First-principles data

Within r2SCAN, CaCrOsP2 (I-4m2) is found to have a net magnetic moment of 0.53 μB/atom.